Calculated properties

r2SCAN+rVV10 with HSE06 band edges run on InAlSb2 (space group R3m), interstitial Al, in the growth that favours it most (remark: further charges may be stable) finished: E_form at the VBM (q = +1) = 1.35 eV, E_form at the VBM (q = 0) = 2.51 eV
r2SCAN with HSE06 band edges run on BaSrCu2Se2F2 (space group P4mm), Br on Se's site, site 1a at 0 0 0.5, in the growth that favours it most finished: E_form at the VBM (q = 0) = 3.00 eV
r2SCAN with HSE06 band edges run on ferroelectric LiTaO3, gadolinium-for-lithium substitution (GdLi), in the growth that favours it most (remark: further charges may be stable) finished: E_form at the VBM (q = +2) = -7.21 eV, E_form at the VBM (q = +1) = -2.33 eV
r2SCAN with HSE06 band edges run on polar orthorhombic ZrO2, tungsten-for-zirconium substitution (WZr), in the growth that favours it most (remark: further charges may be stable) finished: E_form at the VBM (q = +2) = -5.52 eV, E_form at the VBM (q = -1) = 5.95 eV, E_form at the VBM (q = -2) = 10.74 eV, E_form at the VBM (q = -3) = 15.52 eV, E_form at the VBM (q = -4) = 20.74 eV
r2SCAN+rVV10 with HSE06 band edges run on Au2O(SeO3)2 (space group Pba2), Gd on Au's site, in equilibrium with the phases into which the crystal would decompose (remark: further charges may be stable) finished: E_form at the VBM (q = 0) = 1.76 eV
r2SCAN with HSE06 band edges run on CaAl4O7 (space group C2/c, No. 15), gadolinium-for-calcium substitution (GdCa), in the growth that favours it most finished: E_form at the VBM (q = +1) = -3.85 eV, E_form at the VBM (q = 0) = 1.89 eV, E_form at the VBM (q = -1) = 8.04 eV
r2SCAN with HSE06 band edges run on monoclinic BaBiO3 (space group C2/m, No. 12), hydrogen interstitial (H_{i}), in the growth that favours it most (remark: further charges may be stable) finished: E_form at the VBM (q = +1) = 0.24 eV
r2SCAN with HSE06 band edges run on BiGaTeO6 (space group P312, No. 149), tin-for-bismuth substitution (SnBi), in the growth that favours it most (remark: further charges may be stable) finished: E_form at the VBM (q = +1) = 0.06 eV